First-principles data

formula	case	theory	remark	kinetic energy retained by the reflected argon [eV]	energy ratio E1/E0 of the scattered Ar projectile [%]
F-exchanged α-quartz SiO2(0001) (9.7 geminal silanols per nm², 6.3 OH→F exchanges per nm²)	one impact of a neutral 50 eV Ar atom, incident along the normal, on a line that passes 0.42 Å from F at the top and 1.70 Å from H 0.1 Å below the top, slab at 0 K	r2SCAN molecular dynamics	not checked against measurements; the total energy wasn't well conserved; one trajectory, not a mean	1.10	2.2